{"formula": "β-PbF₂ (111) facet", "case": "reaction Pb* + PMe3(g) → Pb(PMe3)* at a top Pb atom (originally bonded to 7 F), periodic surface cell, 1.35 nm² in area", "xc": "rev-vdW-DF2//r2SCAN+rVV10", "remark": "not checked against measurements", "ΔE of ligand uptake [eV]": -0.64}
{"formula": "lone Y atom on a free-standing 1H-MoS₂ sheet, one layer thick, with Nb substituting for one Mo", "xc": "HSE06+rVV10 on r2SCAN+rVV10 geometries", "remark": "not checked against measurements; assumes that the spin changes freely", "through-plane migration barrier across the sheet from the landing site [eV]": 5.08}